LiCo6Ge6 [P-31m] was studied in PBEsol, where its density of states within about 0.4 eV of the Fermi level equals 0.784 states/eV per atom.
Within LDA, Sb substituting for Pb (site 1 of 4) in Pb7Se2Te5 [P-1] (1 in 14) (remark: doubtful: it includes the strain energy of another functional's geometry) is found to have a substitution energy of 1.34 eV.
Ga substituting for Al (next to 3 P and 1 Si) in AlSiP [P3m1] (1 in 18) was studied in r²SCAN, where its lattice constant a equals 3.863 Å, its lattice constant c equals 9.527 Å, its mean distance from the doped site to its 4 nearest neighbours equals 2.395 Å and its change in volume per atom equals -0.094 %.
Within r²SCAN, Mn substituting for Si (site 1 of 3) in Fe11Si5 [Pm-3m] (1 in 10) (remark: doubtful: it includes the strain energy of another functional's geometry) is found to have a substitution energy of 0.09 eV.
Within SevenNet-l3i5 (machine-learned potential), a Zr_Ta center in Ta₃Al [Pm-3n] (1/24 substitution) is found to have a substitution energy of 0.26 eV.
Within PBEsol, a Sb_Ag center (6-fold site) in Ag₅Se₄ [I4/m] (1/15 substitution) is found to have a lattice constant c of 4.185 Å, a mean distance from the doped site to its 6 nearest neighbours of 2.882 Å and a change in volume per atom of 0.560 %.
The (110) surface of MoRu2Si [P4/mmm] (6.0 Å film) was studied in HSE06, where its theoretical band gap equals 0.00 eV.
The (010) face of HfMnO₄ [P2/c] (5.1 Å thick film) was studied in HISS (remark: not the ground state), where its electron affinity equals 5.61 eV.